According to HSE03, SrNi2Ge2 [Fmmm] has a near-Fermi-level density of states (DOS, window half-width ≈ 0.4 eV) of 0.471 states/eV per atom.
According to PET-OMat-S (machine-learned potential), Hg3ZnTe4 [Amm2] (at 2 GPa) has a cell volume per atom of 33.3 A^3/atom.
According to HISS, Sc2SeS [R-3m] (remark: without LO-TO splitting) has an ω_max(Γ) of 362 1/cm.
According to PBEsol, LiSrAs [P-6m2] has an E_f of -0.96 eV per atom.
At the r2SCAN level, CoSiSO2 [Pmc21] (at 4 GPa) shows a net magnetization of 0.20 μB per atom.
At the PBEsol level, TiCo2Ga [Fm-3m] (+4.5% (001) biaxial strain) shows a frequency of the lowest Γ-point optical mode (negative values denote imaginary frequencies) of 184.1 1/cm.
At the rVV10 level, Hf2TaSe4Te2 [P3m1] (ε_[1-100] = -0.5%, uniaxial) shows a near-Fermi-level density of states (DOS, window half-width ≈ 0.2 eV) of 0.402 states/eV per atom, a strain energy of 0.153 meV per atom and an applied uniaxial stress (σ > 0 for tension) of -0.389 GPa.
At the r2SCAN level, TiTa3 [P4/nmm] shows a cell volume per atom of 17.8 A^3/atom.
At the PET-OMAD-S+D3(BJ) (machine-learned potential) level, LaH2I [R-3m] (remark: without LO-TO splitting) shows an ω_max(Γ) of 1001 1/cm.
At the r2SCAN level, SrCaZn [P4/nmm] shows a frequency of the lowest Γ-point optical mode (negative values denote imaginary frequencies) of 61.71 1/cm.
At the PET-MAD-S 1.6 (machine-learned potential) level, Cu2GaBTe2Se2 [C2] shows an aggregate shear-wave velocity V_S of 2.354 km s⁻¹ and a θ_D from elastic constants of 279.3 K.
At the LDA level, TaNb3P3N [Cm] (remark: doubtful: it includes the strain energy of another functional's geometry) shows an excess enthalpy over a mechanical mixture of Cm TaNb3P4 and Cm TaNb3N4 of 154.3 meV per atom.